Calculated properties

## In3Sn in I4/mmm, (100) surface plane, 9.4 Å film
HSE results
remark: doubtful
density of states within about 0.2 eV of the Fermi level: 0.502 states/eV per atom

## Ir2MgSc3, (110)-oriented slab, about 9 Å thick (on the ordered crystal's own axes)
r²SCAN results
remark: doubtful
density of states within about 0.2 eV of the Fermi level: 0.817 states/eV per atom

## Au4Pd3 in Immm
GGA-PBEsol results
density of states within about 0.2 eV of the Fermi level: 0.519 states/eV per atom
shear modulus (Hill average): 47.78 GPa
Young's modulus (Hill average): 132.1 GPa
Poisson's ratio (Hill average): 0.383
longitudinal speed of sound in a polycrystal: 3.901 km/s
transverse speed of sound in a polycrystal: 1.700 km/s

## AgNiSr3 in C2/m
WC results
density of states within about 0.2 eV of the Fermi level: 0.757 states/eV per atom

## Co4Ge6Sr in I-42m, (001) surface plane, 4.3 Å film
r²SCAN results
density of states within about 0.2 eV of the Fermi level: 0.755 states/eV per atom

## Pt4Sn in I4/m, (100) surface, 9.4 Å film
r²SCAN results
density of states within about 0.2 eV of the Fermi level: 0.750 states/eV per atom

## Pd2SnY, (110)-oriented slab, about 7 Å thick, with Au for the outermost Pd
HSE results
density of states within about 0.2 eV of the Fermi level: 0.330 states/eV per atom

## AgPdZr in P6_3/mmc
HSE results
density of states within about 0.2 eV of the Fermi level: 0.584 states/eV per atom

## AgAuMgTi in F-43m, (110) surface plane, 4.6 Å film
r2SCAN+rVV10 results
density of states within about 0.2 eV of the Fermi level: 0.883 states/eV per atom

## GeS4Sc5, (110)-oriented slab, about 12 Å thick ({210} on the underlying cubic axes), with Lu for the outermost Sc
HSEsol+SOC results
density of states within about 0.2 eV of the Fermi level: 0.375 states/eV per atom

## Ni3Ru4, (100)-oriented slab, about 8 Å thick ({221} on the underlying cubic axes), with Rh for the outermost Ru
GGA-PBEsol results
density of states within about 0.2 eV of the Fermi level: 1.514 states/eV per atom

## BiCaPd in F-43m, (110) surface plane, 9.5 Å film
r²SCAN results
density of states within about 0.2 eV of the Fermi level: 0.624 states/eV per atom

## B27 titanium monosilicide, (110) surface plane, 7.9 Å film
vdW-DF-cx results
density of states within about 0.2 eV of the Fermi level: 0.658 states/eV per atom

## BaFeMnP2 in I-4m2, (100) surface plane, 5.7 Å film
r²SCAN results
density of states within about 0.2 eV of the Fermi level: 0.512 states/eV per atom
spin polarisation near the Fermi level: 35.44 %
largest spin moment on one atom: 3.319 μB

## BaPt4In6 in I-42m, (100) surface, 10.6 Å film
HSE results
density of states within about 0.2 eV of the Fermi level: 0.441 states/eV per atom

## ZrRh3Zn2 in P-3m1, (10-10) surface, 11.3 Å film
r2SCAN+SOC results
density of states within about 0.2 eV of the Fermi level: 0.418 states/eV per atom

## Bi4SeY5 in I4/m, (100) surface plane, 9.7 Å film
HSE results
remark: doubtful
density of states within about 0.2 eV of the Fermi level: 0.352 states/eV per atom

## Ag3Sn in P6_3/mmc, (0001) surface plane, 9.5 Å film
r²SCAN results
density of states within about 0.2 eV of the Fermi level: 0.251 states/eV per atom

## AuGeLa in P-6m2, (11-20) surface plane, 11.0 Å film
r2SCAN+SOC results
density of states within about 0.2 eV of the Fermi level: 0.547 states/eV per atom

## GaTi in I4_1/amd, (001) surface plane, 4.8 Å film
SCAN+rVV10 results
density of states within about 0.2 eV of the Fermi level: 1.381 states/eV per atom

## CN3Ti6 in P2_1/m, (100) surface plane, 8.0 Å film
HSE results
density of states within about 0.2 eV of the Fermi level: 0.324 states/eV per atom

## Hf4N4Ti in I4/m, (001) surface plane, 6.8 Å film
WC results
density of states within about 0.2 eV of the Fermi level: 0.400 states/eV per atom

## MoNZr in P4/nmm, (100) surface plane, 4.8 Å film
r²SCAN results
density of states within about 0.2 eV of the Fermi level: 0.941 states/eV per atom

## CoMn3 in Fm-3m, (110) surface plane, 4.0 Å film
GGA-PBEsol results
remark: doubtful
density of states within about 0.2 eV of the Fermi level: 1.229 states/eV per atom
spin polarisation near the Fermi level: 3.50 %
largest spin moment on one atom: 2.989 μB

## Ca2Ga2Sr in I4/mmm, (100) surface plane, 7.3 Å film
HSEsol results
density of states within about 0.2 eV of the Fermi level: 0.622 states/eV per atom

## pyrite-type rhodium(IV) oxide, (110) surface plane, 3.4 Å film
GGA-PBEsol results
density of states within about 0.2 eV of the Fermi level: 0.384 states/eV per atom

## BaAg2VS4 in I222
GGA-PBEsol results
density of states within about 0.2 eV of the Fermi level: 0.439 states/eV per atom
spin polarisation near the Fermi level: 97.66 %
shear modulus (Hill average): 12.78 GPa
Young's modulus (Hill average): 35.11 GPa
largest spin moment on one atom: 0.907 μB
Poisson's ratio (Hill average): 0.374

## Ni4Pd, (100)-oriented slab, about 7 Å thick ({211} on the underlying cubic axes), with Co for the outermost Ni
WC results
density of states within about 0.2 eV of the Fermi level: 1.615 states/eV per atom
spin polarisation near the Fermi level: -80.20 %
largest spin moment on one atom: 1.932 μB

## CuIn2Ni2 in P-3m1, (10-10) surface plane, 10.7 Å film
N12 results
density of states within about 0.2 eV of the Fermi level: 0.522 states/eV per atom

## Pd3Sb2 in Ibam, (010) surface, 10.9 Å film
HSEsol results
density of states within about 0.2 eV of the Fermi level: 0.351 states/eV per atom

## LaMg8Sb6 in R-3, (10-11) surface plane, 13.3 Å film
HSE results
density of states within about 0.2 eV of the Fermi level: 0.329 states/eV per atom

## Pd2Sc3 in P4/mbm, (100) surface plane, 3.6 Å film
BLYP results
density of states within about 0.2 eV of the Fermi level: 1.250 states/eV per atom